{"compound": "Ge2As2Te5", "space_group": "P-3m1", "system": "Au substituting for Ge, 1 in 8", "method": "LDA", "remark": "doubtful: it includes the strain energy of another functional's geometry", "substitution energy [eV]": 0.07}
{"compound": "Hf5S2Se6Te2", "space_group": "P3m1", "system": "substitutional arsenic impurity at the tellurium site (As_Te) (site 1 of 2), 1 in every 6 substituted", "method": "MS-PBEl", "remark": "doubtful: it includes the strain energy of another functional's geometry", "substitution energy [eV]": 1.04}